A 2D sheet of InSSb (C2/m) (4 layers) was studied in optB86b-vdW, where its ionization potential equals 5.3 eV.
Within HSE12s, AlO2Rb(110) (I-42d) (4.0 Å film) is found to have an ionization potential of 5.6 eV.